Q: What does r2SCAN + spin-orbit coupling give for electrons in Cs2SiS3 (C2/m)?
A: The peak τ-scaled power factor σS²/τ at room temperature is 6.1 ×10¹⁰ W/(m K² s), the peak τ-scaled power factor σS²/τ at 600 K is 12 ×10¹⁰ W/(m K² s) and the peak τ-scaled power factor σS²/τ at 900 K is 14 ×10¹⁰ W/(m K² s).

Task: estimate the r2SCAN + spin-orbit coupling result for electrons in ZrIrBi (F-43m) (remark: The undoped crystal's own electrons and holes change the coefficient by 10 μV/K or more up to 10¹⁸ per cm³ at 600 K and up to 10¹⁹ at 900 K, and the second set's often at heavier doping and lower temperature too. Those values hang on the gap, and on giving electrons and holes the same relaxation time. HSE06 gives these bands a gap of 0.77 eV).
Answer: peak τ-scaled power factor σS²/τ at room temperature 1.1 ×10¹⁰ W/(m K² s), peak τ-scaled power factor σS²/τ at 600 K 3.0 ×10¹⁰ W/(m K² s) and peak τ-scaled power factor σS²/τ at 900 K 7.3 ×10¹⁰ W/(m K² s)

Q: What does r2SCAN + spin-orbit coupling give for holes in CaCuSb (P63/mmc) (remark: The undoped crystal's own electrons and holes change the coefficient by 10 μV/K or more up to 10¹⁹ per cm³ at 300 K, up to 10²⁰ at 600 K and up to 10²⁰ at 900 K, and the second set's often at heavier doping and lower temperature too. Those values, of which some even have their sign reversed, hang on the overlap, and on giving electrons and holes the same relaxation time. r2SCAN can close a real gap. HSE06 gives these bands a gap of 0.11 eV)?
A: The peak τ-scaled power factor σS²/τ at room temperature is 2.2 ×10¹⁰ W/(m K² s), the peak τ-scaled power factor σS²/τ at 600 K is 8.4 ×10¹⁰ W/(m K² s) and the peak τ-scaled power factor σS²/τ at 900 K is 16 ×10¹⁰ W/(m K² s).

Q: What does HSE06 + spin-orbit coupling give for p-type conduction in monoclinic BaSi₇N₁₀ (Pc, no. 7)?
A: The peak τ-scaled power factor σS²/τ at room temperature is 11 ×10¹⁰ W/(m K² s), the peak τ-scaled power factor σS²/τ at 600 K is 18 ×10¹⁰ W/(m K² s) and the peak τ-scaled power factor σS²/τ at 900 K is 20 ×10¹⁰ W/(m K² s).

Q: What does HSE06 + spin-orbit coupling give for p-type conduction in augelite Al₂(PO₄)(OH)₃?
A: The peak τ-scaled power factor σS²/τ at room temperature is 12 ×10¹⁰ W/(m K² s), the peak τ-scaled power factor σS²/τ at 600 K is 17 ×10¹⁰ W/(m K² s) and the peak τ-scaled power factor σS²/τ at 900 K is 19 ×10¹⁰ W/(m K² s).

Task: estimate the r2SCAN + spin-orbit coupling result for electrons in PbCN2 (Pnma).
Answer: peak τ-scaled power factor σS²/τ at room temperature 7.1 ×10¹⁰ W/(m K² s), peak τ-scaled power factor σS²/τ at 600 K 17 ×10¹⁰ W/(m K² s) and peak τ-scaled power factor σS²/τ at 900 K 27 ×10¹⁰ W/(m K² s)

Task: estimate the HSE06 + spin-orbit coupling result for electron transport in trigonal Hf₂(CN₂)N₂ (P3̄m1, no. 164).
Answer: peak τ-scaled power factor σS²/τ at room temperature 12 ×10¹⁰ W/(m K² s), peak τ-scaled power factor σS²/τ at 600 K 28 ×10¹⁰ W/(m K² s) and peak τ-scaled power factor σS²/τ at 900 K 44 ×10¹⁰ W/(m K² s)

Q: What does HSE06 + spin-orbit coupling give for electron transport in tetragonal BiGa₂S₄ (P4/nnc, no. 126)?
A: The peak τ-scaled power factor σS²/τ at room temperature is 6.4 ×10¹⁰ W/(m K² s), the peak τ-scaled power factor σS²/τ at 600 K is 6.4 ×10¹⁰ W/(m K² s) and the peak τ-scaled power factor σS²/τ at 900 K is 5.3 ×10¹⁰ W/(m K² s).

Q: What does HSE06 give for electron transport in monoclinic Ba₅Si₈O₂₁ (C2/c, no. 15)?
A: The peak τ-scaled power factor σS²/τ at room temperature is 2.8 ×10¹⁰ W/(m K² s), the peak τ-scaled power factor σS²/τ at 600 K is 7.1 ×10¹⁰ W/(m K² s) and the peak τ-scaled power factor σS²/τ at 900 K is 11 ×10¹⁰ W/(m K² s).

Task: estimate the r2SCAN + spin-orbit coupling result for electron transport in cubic GeTe (remark: The undoped crystal's own electrons and holes change the coefficient by 10 μV/K or more up to 10¹⁹ per cm³ at 300 K, up to 10²⁰ at 600 K and up to 10²⁰ at 900 K, and the second set's often at heavier doping and lower temperature too. Those values, of which some even have their sign reversed, hang on the gap, and on giving electrons and holes the same relaxation time. r2SCAN can close a real gap. HSE06 gives these bands a gap of 0.29 eV).
Answer: peak τ-scaled power factor σS²/τ at room temperature 62 ×10¹⁰ W/(m K² s), peak τ-scaled power factor σS²/τ at 600 K 220 ×10¹⁰ W/(m K² s) and peak τ-scaled power factor σS²/τ at 900 K 410 ×10¹⁰ W/(m K² s)

Task: estimate the HSE06 + spin-orbit coupling result for electron transport in orthorhombic Cs₂Li₁₄Pb₃O₁₄ (Immm, no. 71).
Answer: peak τ-scaled power factor σS²/τ at room temperature 3.1 ×10¹⁰ W/(m K² s), peak τ-scaled power factor σS²/τ at 600 K 8.4 ×10¹⁰ W/(m K² s) and peak τ-scaled power factor σS²/τ at 900 K 14 ×10¹⁰ W/(m K² s)

Task: estimate the r2SCAN + spin-orbit coupling result for electron transport in orthorhombic MgBeTe₂ (Pmn2₁, no. 31).
Answer: maximum power factor per unit relaxation time (PF/τ) for Seebeck magnitudes ≥ 100 μV/K at room temperature 3.8 ×10¹⁰ W/(m K² s) and maximum power factor per unit relaxation time (PF/τ) for Seebeck magnitudes ≥ 100 μV/K at 600 K 20 ×10¹⁰ W/(m K² s)

Q: What does HSE06 + spin-orbit coupling give for p-type conduction in monoclinic Ba₃AsN (C2/m, no. 12)?
A: The maximum power factor per unit relaxation time (PF/τ) for Seebeck magnitudes ≥ 100 μV/K at room temperature is 2.3 ×10¹⁰ W/(m K² s) and the maximum power factor per unit relaxation time (PF/τ) for Seebeck magnitudes ≥ 100 μV/K at 600 K is 14 ×10¹⁰ W/(m K² s).

Task: estimate the HSE06 + spin-orbit coupling result for electron transport in orthorhombic Mg₂AlTaN₄ (Pmn2₁, no. 31).
Answer: peak τ-scaled power factor σS²/τ at room temperature 5.8 ×10¹⁰ W/(m K² s), peak τ-scaled power factor σS²/τ at 600 K 18 ×10¹⁰ W/(m K² s) and peak τ-scaled power factor σS²/τ at 900 K 31 ×10¹⁰ W/(m K² s)

Task: estimate the r2SCAN + spin-orbit coupling result for electron transport in rhombohedral LuBiO₃ (R3c, no. 161).
Answer: peak τ-scaled power factor σS²/τ at room temperature 9.8 ×10¹⁰ W/(m K² s), peak τ-scaled power factor σS²/τ at 600 K 24 ×10¹⁰ W/(m K² s) and peak τ-scaled power factor σS²/τ at 900 K 32 ×10¹⁰ W/(m K² s)

Q: What does HSE06 + spin-orbit coupling give for electron transport in molybdenite (MoS₂) (P6₃/mmc, no. 194)?
A: The peak τ-scaled power factor σS²/τ at room temperature is 18 ×10¹⁰ W/(m K² s), the peak τ-scaled power factor σS²/τ at 600 K is 53 ×10¹⁰ W/(m K² s) and the peak τ-scaled power factor σS²/τ at 900 K is 82 ×10¹⁰ W/(m K² s).